| crystal | case | functional | remark | ΔΔE_TS (covered − clean, each vs. gas phase) [eV] |
|---|---|---|---|---|
| reaction Ru(Me-amd)2(CO)2* → Ru(CH3NC(CH3)NCH2)(Me-amd)(CO)2* + H* on Ru(0001) precovered with 10.1 H per nm² | 1.59 nm² cell, Me-amd: N,N'-dimethylacetamidinate | RPBE//rev-vdW-DF2 | the search may have missed a lower arrangement of the layer; it binds differently on the clean surface | 0.99 |
| dissociation of adsorbed (CH3)3CNH2 into adsorbed CH3C(CH2)(CH3)NH2 and H on NH-precovered Rh(111) (7.9 NH per nm²) | slab cell with a surface area of 1.01 nm² | rev-vdW-DF2 | this method missed its lab check on clean surfaces' barriers; the layer rearranges into a higher form than its reference, and a lower one may exist; it binds differently on the clean surface | 1.85 |
| MoO2F2* → MoO2F* + F* on Mo(110) already carrying 23.2 × 10¹⁴ B adatoms/cm² | slab cell with a surface area of 1.12 nm² | RPBE//rev-vdW-DF2 | it binds differently on the clean surface | 2.67 |
| reaction Ir(EtCp)(cod)* + O* → Ir(cyclo[C(CHCH3)CHCHCHCH])(cod)* + OH* on Ir(111) precovered with 5.0 O per nm² | 1.61 nm² cell, cod: 1,5-cyclooctadiene | optB88-vdW//rev-vdW-DF2 | the same calculation in rev-vdW-DF2 missed its lab check on clean surfaces' barriers; the clean surface's cell may differ in width | -0.14 |
| reaction OH* → H* + O* on Si-terminated tetragonal MoSi2(112) precovered with 7.3 O per nm² | slab cell with a surface area of 1.24 nm² | rev-vdW-DF2 | this method missed its lab check on clean surfaces' barriers; the layer has a lower arrangement that the search missed; the surface itself rearranges; counts from the reactant's rearranged layer; may include a further rebuilding of the surface | -1.32 |